DFT results

Crystal & Method & Volume [Å³ per atom] \\
\hline
Ti$_{2}$InC MAX phase & r²SCAN & 15.0 \\